clean Si0.5Ge0.5(100)-p(2×2) with buckled dimers, surface Ge atom (bonded to 3 Si, and to Zn of the adsorbate; 0.4 Å below the adsorbate-free surface's top heavy atom) beside reacted ZnEt2 (split into C2H5Zn (on Ge) and C2H5 (on Si)), coverage 0.82 per nm² | HSE06 ΔSCF on r2SCAN+rVV10 geometries (remark: its lab check passed, but had no case like this; one random arrangement of the alloy; a 3p hole stands in for the 3d one; other products may be lower) | core-level Ge 3d5/2 binding energy (from the vacuum level of the adsorbate-free surface, calibrated to one measured line) 33.86 eV | core-level Ge 3d5/2 binding-energy shift (relative to the substrate's own line) -0.08 eV
surface-fluorinated wurtzite ZnO(10-10), θ(F) = 11.9 nm⁻², ligand transfer F* + Ga(NMe2)3 → NMe2* + GaF(NMe2)2, which hands NMe2 to a top Zn atom (originally bonded to 4 F and 1 O), 1.34 nm² cell | r2SCAN+rVV10 (remark: the surface is metastable, as it has a lower form) | zero-point correction to the adsorption energy before reaction 0.07 eV | zero-point correction to the reaction energy (from the separated reactants to the separated products) 0.03 eV
reaction Ru(dmpd)2* + H* → Ru(dmpd)* + Hdmpd* on Ru(0001), Hdmpd: 2,4-dimethyl-1,3-pentadiene, dmpd: 2,4-dimethylpentadienyl | rev-vdW-DF2 (remark: this method missed its lab check; the path may rise further; the barrier may be far too high, as the path may not begin at the reactant's lowest pose; only an estimate, as no saddle converged) | activation barrier from the separately adsorbed reactants 0.59 eV
an O vacancy with added 2 F near the interface of amorphous La2O3 on amorphous HfO2, 0.5 Å into the amorphous HfO2 from interface 1 | HISS (remark: one site in one model; includes a wider rearrangement of the stack; its depth differs with its charge; not checked against measurements) | binding energy (positive if bound) relative to 2 free F atoms (charge +1 before and after) 10.06 eV
unfunctionalized GaN(10-10), ordered monolayer of the phosphonic acid C11H25O4P (R-PO(OH)2 → RPO3H* + H*, R = 11-hydroxyundecyl, H* on a surface anion), 4.06 molecules per nm², 2 per cell | rev-vdW-DF2 (remark: this kind of calculation missed its lab check; protons moved, so the layer isn't quite the equation's product) | monolayer thickness (from the uncoated surface's top atom to the molecules', not counting H) 14.0 Å
fluorinated (-111) face of monoclinic-phase HfO2 carrying 18.3 fluorine atoms per square nanometer, C atom (bonded to 3 H and N; one of 8 alike) of intact adsorbed Zr(NMe2)4, coverage 0.76 per nm² | PBEsol ΔSCF on r2SCAN+rVV10 geometries (remark: not checked against measurements; the surface is metastable, as it has a lower form; a bond of the surface opens) | core-level C 1s binding-energy shift (relative to C bonded to 3 H and N in gaseous Zr(NMe2)4, a mean over 8 such atoms) 1.32 eV
reaction Rh(hfac)(CO)2* → Rh(CF3C(O)CC(CF3)O)(CO)2* + H* on Rh(111) precovered with 23.5 B per nm², 1.57 nm² cell, hfac: hexafluoroacetylacetonate | RPBE//rev-vdW-DF2 (remark: the surface itself rearranges; the layer has a lower arrangement that the search missed; the barrier may be too high, as the path starts above the reactants' lowest state; the layer rearranges into a higher form than its reference, and a lower one may exist; the search may have missed a lower arrangement of the layer; only an estimate, as no saddle converged) | activation barrier from the adsorbed reactant 2.14 eV
4H-SiC, Si-site Be adjacent to Si-site P, 4H polytype, charge 0, spin 1/2, on the hexagonal site of Si and the quasi-cubic site of Si, about C1 symmetry, nucleus: C with 4 Si at 1.89 to 1.90 Å, 2.96 Å from the atom with the most spin | PBEsol on HSE06 geometries | isotropic ¹³C hyperfine coupling a 8.23 MHz | axial ¹³C hyperfine coupling b (A∥ = a + 2b) 7.21 MHz | net spin on the atom (in its Voronoi cell) 0.065 electrons
antimonselite (Sb2Se3), interstitial W | DD-RSH-CAM (remark: a lower state may be missing; spin-orbit coupling matters here, and is left out; less sure for a partly filled d or f shell; a charge may not be stable; this method missed its lab check) | transition level above valence band (+5/+4) 0.42 eV | transition level below conduction band (+5/+4) 0.95 eV | transition level above valence band (+4/+3) 0.45 eV | transition level below conduction band (+4/+3) 0.92 eV | transition level above valence band (-1/-2) 1.09 eV | transition level below conduction band (-1/-2) 0.28 eV
Fd-3m Ge_(1−x)Zn_x with x = 1.56% (6.8×10²⁰ substitutional Zn atoms per cm³), periodic array of neutral dopants, at the undoped r2SCAN lattice, no spin-orbit coupling, conduction band edge taken at L | TASK on r2SCAN geometries (remark: not checked against measurements) | Fermi level below the valence band edge (undoped host with as many holes in rigid bands) 0.543 eV | density of states at the Fermi level (undoped host with as many holes in rigid bands) 4.4e+21 per eV per cm³
wurtzite AlN (P63mc, hexagonal), Al-site Si adjacent to the N vacancy, net spin 0 μB at charge +2 and 1 μB at charge +1 | r2SCAN meta-GGA (remark: the pair isn't bound at some charges; such values missed their lab check) | relaxation energy (charge +2, from the geometry of charge +1) 0.86 eV | Huang Rhys factor (charge +2, from the geometry of charge +1) 20 | effective phonon energy (charge +2, along the +2/+1 configuration coordinate) 37 meV | relaxation energy (charge +1, from the geometry of charge +2) 0.91 eV | Huang Rhys factor (charge +1, from the geometry of charge +2) 19 | effective phonon energy (charge +1, along the +2/+1 configuration coordinate) 41 meV
non-crystalline GeO2, reaction Ge-O + CH3OH → Ge-OCH3 + H-O of one molecule with one Ge-O bond, at one 1.76 Å bond picked as typical, with the attacked Ge bonded to 4 O, and the leaving O to 2 Ge at an angle of 116° to the bond | r2SCAN+rVV10 (remark: this method missed its lab check on reaction energies; a learned potential made the glass) | reaction energy (from the free gas and the empty glass, negative if favourable) 0.17 eV
wurtzite-type GaN with calcium substituted on 4.17% and tin on 4.17% of the cation sites, stress-free, one quasi-random Ga44Ca2Sn2N48 cell, uniform polarization reversal through the layered hexagonal structure | r2SCAN meta-GGA (remark: not checked against measurements) | switching barrier 447.8 meV per formula unit | energy of the reversed state relative to the start, with the dopants left in place 1.9 meV per formula unit | spontaneous polarization (half the charge switched along c) 129.8 μC/cm²
RhSi (Pnma), Br migration by the interstitial mechanism, at rest Br takes a site of Si and pushes that atom out, at the highest saddle for diffusion along [010], Br next to 2 Rh and 3 Si, host Si displaced off the lattice sites | r2SCAN meta-GGA | shortest Br-Rh distance 2.25 Å | shortest Br-Si distance 2.54 Å | distance of Br from the nearest ideal Si site (a vacated one) 1.57 Å | length of Br's hop 2.66 Å
H-Ge(110) surface with each top Ge atom singly terminated, etch step (*Ge)(*GeH)2GeCl + HF(g) → (*Ge)(*GeH)GeClF + *GeH2 (HF breaking the Ge-Ge chain bond), 1.36 nm² cell | HSE06-D3(BJ)//r2SCAN+rVV10 with a ωB97M-V cluster correction (remark: not checked against measurements) | adsorption energy before reaction (negative if bound) -0.27 eV | reaction energy (from the separated reactants to the product) 0.96 eV
holmium-doped ZrO2, monoclinic P21/c polymorph, 18.8% cation-site substitution, 4.69% of O sites vacant as compensation, stress-free, one quasi-random Zr26Ho6O61 cell | r2SCAN+rVV10 (remark: not checked against measurements) | shortest edge of the pseudocubic cell 5.202 Å | middle edge of the pseudocubic cell 5.236 Å | longest edge of the pseudocubic cell 5.340 Å
H in place of O at the 180° domain wall on (010) in polar orthorhombic (Pca21) Hf0.5Zr0.5O2, with the tetragonal pattern kept and the polar layers in register, cations ordered in planes that alternate along c, charge +1, defect at (0.25, 0.75, 0.25) of the non-polar parent's cell, 3-fold O site, one defect per 53 Å² of wall, wall moving with oxygen staying in its cation tetrahedron | LDA on r2SCAN+rVV10 geometries (remark: not checked against measurements; uncorrected for its images' field, which can attract the wall; may be far too low, as this method favours a form midway through the step) | barrier for the wall to step through the defect (easier direction) 0.034 eV | barrier for the wall to step through the defect (harder direction) 0.072 eV
amorphous LaAlO3, reaction Al-O + H2S → Al-SH + H-O of one molecule with one Al-O bond, at one 1.73 Å bond picked for a low transition state, with the attacked Al bonded to 4 O, and the leaving O to 2 Al and 1 La at angles of 114° and 138° to the bond | r2SCAN on r2SCAN+rVV10 geometries (remark: not checked against measurements; a learned potential made the glass; other bonds change too; the search is unsure in glasses with a metal; includes a lasting rearrangement of the glass) | energy of the molecule beside the bond before it reacts (relative to the free gas and the empty glass) 1.44 eV
protolysis reaction IrCl3(g) + HN(CH3)2(g) → Ir(N(CH3)2)Cl2(g) + HCl(g) | r2SCAN-D4//ωB97X-D3(BJ) (remark: the same calculation in ωB97M-V missed its lab check on transition metals' reaction enthalpies; strong spin-orbit coupling is left out) | reaction enthalpy at 298 K -61.1 kJ/mol
W on Hf's site near the interface of amorphous HfO2 on monolayer WS2, 2.3 Å into the amorphous HfO2 from interface 1, at a site bonded to 6 O | r2SCAN+rVV10 (remark: one site in one model; one charge is only metastable; the same calculation in HSE06 missed its lab check) | transition level above valence band of monolayer WS2 (+1/0) 2.46 eV
a-InGaO (In:Ga = 1:1), O atom (bonded to 2 In and 1 Ga; 3.13 Å from the defect) at an O vacancy holding one H (charge -1; as H on metal; the missing O was bonded to 2 In and 2 Ga; nearest metals Ga at 2.3 Å, In at 2.3 Å, Ga at 2.5 Å, In at 2.7 Å and Ga at 2.8 Å) | LAK on r2SCAN geometries (remark: such values missed their lab check; a learned potential made the glass; it may ionize in a larger cell; metals trap two of the electrons, and in HSE06 such forms are almost never as stable as charge +1) | quadrupole coupling C_Q of ¹⁷O 5.73 MHz
monoclinic ZrO2 (P21/c), Pb on Zr's site, net spin 0 μB at charge 0 and 1 μB at charge -1 | HISS (remark: one charge is never the lowest (negative U); the host also self-traps holes; such barriers missed their lab check, and real ones can be far lower) | classical capture barrier from the configuration-coordinate curves (hole capture at charge -1) 1.70 eV | Marcus capture barrier (hole capture at charge -1) 1.33 eV
zinc-blende GaP, antisite P on the Ga sublattice, charge -1, spin 1/2, about C3v symmetry, nucleus: Ga with 4 P at 2.35 to 2.36 Å, 6.93 Å from the atom with the most spin, mean of 3 alike | HSE06 hybrid DFT (remark: rough, as it's sensitive to the k-mesh; the isotropic part lacks core polarization) | principal ⁶⁹Ga hyperfine value (smallest in size) 20.9 MHz | principal ⁶⁹Ga hyperfine value (middle in size) 21.0 MHz | principal ⁶⁹Ga hyperfine value (largest in size) 24.0 MHz
the reaction SiH3CH3* → CH3* + SiH3* on Co/Si-terminated CoSi(100) precovered with 8.5 Cl per nm², 1.17 nm² cell | RPBE//rev-vdW-DF2 (remark: not checked against measurements; the surface itself rearranges) | reaction energy (each species adsorbed separately) 2.58 eV